r2SCAN meta-GGA gives In3Ni5Ge2 (space group Cmcm) a ρ × λ (worst axis) of 24.9 ×10⁻¹⁶ Ω m².

r2SCAN meta-GGA gives Co3S8 (space group R-3) an EFG tensor eigenvalue Vzz for Co of 2.67 ×10²¹ V/m², a Co quadrupolar asymmetry parameter ηQ of 0.84, a magnitude of e²qQ/h at the Co site of 27.1 MHz and a highest-frequency Co NQR line of 5.37 MHz.

GW (G0W0@r²SCAN) predicts that LaSiP3 (space group P21/c) has a theoretical VBM–CBM gap of 1.42 eV.

r2SCAN meta-GGA gives Ga7Cu4Sc3 (space group C2/m) a formation energy from the elements of -0.46 eV per atom.